{"formula": "ScNb2Al3", "sg": "Cmmm", "case": "(131) surface", "xc": "r2SCAN", "E_vac − EF [eV]": 4.34}
{"formula": "LiBC", "sg": "P63/mmc", "case": "(0001) surface", "xc": "r2SCAN", "E_vac − EF [eV]": 1.52}
{"formula": "CoFeSi", "sg": "Pnma, orthorhombic", "case": "(001)-oriented surface", "xc": "r2SCAN", "E_vac − EF [eV]": 4.82}
{"formula": "hcp Ho", "sg": "P63/mmc, hexagonal", "case": "(0001)-oriented surface", "xc": "r2SCAN", "E_vac − EF [eV]": 3.63, "experiment": "Ho (P63/mmc): work function = 3.09 eV (thermionic)"}
{"formula": "Ta6S", "sg": "C2/c", "case": "(001) surface", "xc": "r2SCAN", "E_vac − EF [eV]": 4.08}
{"formula": "N2ScTa", "sg": "P63/mmc, hexagonal", "case": "(10-11)-oriented surface", "xc": "r2SCAN", "E_vac − EF [eV]": 3.45}
{"formula": "Al6Ni5", "sg": "Immm, orthorhombic", "case": "(100)-oriented surface, without spin polarization", "xc": "r2SCAN", "E_vac − EF [eV]": 4.81}
{"formula": "Al3Mg", "sg": "Pm-3m, cubic", "case": "(221)-oriented surface", "xc": "r2SCAN", "E_vac − EF [eV]": 3.90}
{"formula": "O5Ti4", "sg": "I4/m, tetragonal", "case": "(001)-oriented surface", "xc": "r2SCAN", "E_vac − EF [eV]": 2.01}
{"formula": "GaGd2Hf3N3", "sg": "C2/m, monoclinic", "case": "(20-1)-oriented surface", "xc": "r2SCAN", "E_vac − EF [eV]": 3.21}
{"formula": "Ag2AlZr3", "sg": "P4/mmm, tetragonal", "case": "(102)-oriented surface", "xc": "r2SCAN", "E_vac − EF [eV]": 3.99}
{"formula": "Co4Fe7Ga", "sg": "P-1, triclinic", "case": "(12-1)-oriented surface", "xc": "r2SCAN", "E_vac − EF [eV]": 4.82}
{"formula": "HfMnRh2", "sg": "Fm-3m, cubic", "case": "(331)-oriented surface", "xc": "r2SCAN", "E_vac − EF [eV]": 4.12}
{"formula": "AsSe2TlZr2", "sg": "P-3m1, trigonal", "case": "(0001)-oriented surface", "xc": "r2SCAN+rVV10", "E_vac − EF [eV]": 2.76}
{"formula": "BLa3N3", "sg": "P4/mmm, tetragonal", "case": "(100)-oriented surface", "xc": "PBEsol", "E_vac − EF [eV]": 2.55}
{"formula": "FeMoTa4", "sg": "P4/mmm, tetragonal", "case": "(001)-oriented surface", "xc": "r2SCAN", "E_vac − EF [eV]": 4.27}
{"formula": "LiMg2Pd", "sg": "Fm-3m, cubic", "case": "(110)-oriented surface", "xc": "r2SCAN", "E_vac − EF [eV]": 3.85}
{"formula": "Al2CoSiTi2", "sg": "Cmcm, orthorhombic", "case": "(100)-oriented surface", "xc": "r2SCAN", "E_vac − EF [eV]": 3.96}
{"formula": "NRh2Zr2", "sg": "P-3m1, trigonal", "case": "(01-12)-oriented surface", "xc": "r2SCAN", "E_vac − EF [eV]": 3.45}
{"formula": "Ca3ErO16Sc7Th", "sg": "P21, monoclinic", "case": "(001)-oriented surface", "xc": "r2SCAN", "E_vac − EF [eV]": 2.24}
{"formula": "B4Hf2N3Sc3", "sg": "P63mc, hexagonal", "case": "(10-10)-oriented surface", "xc": "r2SCAN", "E_vac − EF [eV]": 3.29}
{"formula": "Ga3Ni2Pt", "sg": "P6/mmm, hexagonal", "case": "(22-41)-oriented surface, without spin polarization", "xc": "r2SCAN", "E_vac − EF [eV]": 4.64}
{"formula": "B2SW5", "sg": "I4/mcm, tetragonal", "case": "(112)-oriented surface", "xc": "r2SCAN", "E_vac − EF [eV]": 4.26}
{"formula": "Os3WZr2", "sg": "R-3m, rhombohedral", "case": "(12-32)-oriented surface", "xc": "r2SCAN", "E_vac − EF [eV]": 3.93}
{"formula": "CrMg2N3", "sg": "P-1, triclinic", "case": "(212)-oriented surface", "xc": "r2SCAN", "E_vac − EF [eV]": 3.81}
{"formula": "Si2Ti", "sg": "Cmmm, orthorhombic", "case": "(131)-oriented surface", "xc": "r2SCAN", "E_vac − EF [eV]": 4.49, "experiment": "Si2Ti (Fddd): work function = 4.1 eV"}
{"formula": "CoFeN2", "sg": "P-4m2", "case": "(112) surface", "xc": "r2SCAN", "E_vac − EF [eV]": 5.10}
{"formula": "Ti4V2O9", "sg": "P-3c1", "case": "(10-14) surface", "xc": "r2SCAN", "E_vac − EF [eV]": 3.81}
{"formula": "D019 Co3W", "case": "(10-10)-oriented surface", "xc": "r2SCAN", "E_vac − EF [eV]": 4.73}
{"formula": "AcRhSi3", "sg": "C2/m, monoclinic", "case": "(310)-oriented surface", "xc": "r2SCAN", "E_vac − EF [eV]": 3.70}
{"formula": "Ga3Pt5", "sg": "Cmmm, orthorhombic", "case": "(100)-oriented surface", "xc": "r2SCAN", "E_vac − EF [eV]": 4.54}
{"formula": "L12 Rh3Zr", "case": "(111)-oriented surface", "xc": "r2SCAN", "E_vac − EF [eV]": 4.44}